First-principles data

We ran r²SCANh on Mo1 Nb17 O36 Ti6 (P1, No. 1) and found that its crystal density is 5.42 g/cc and its E_hull (compound itself excluded from the hull) is 7 meV/atom. When ScSbO4 (Pbcn) is calculated with r²SCAN+rVV10, the rigidity modulus is 83 GPa and the E-modulus is 214 GPa. We ran r²SCAN on a Hf3 P1(101) slab (P4_2/n, No. 86) and found that its surface energy is 2.12 J m⁻². When LaZn8Ti7F48 (R-3) is calculated with r²SCAN0, the volume per atom is 13.4 Å³ per atom.